| Formula | Symmetry | Method | Theoretical band gap [eV] |
|---|---|---|---|
| Lu2Mn2O7 | Fd-3m | HSE06 | 2.83 |
| CrSr₈Ba₇O₁₆ | C2/m, No. 12 | r2SCAN0 | 3.82 |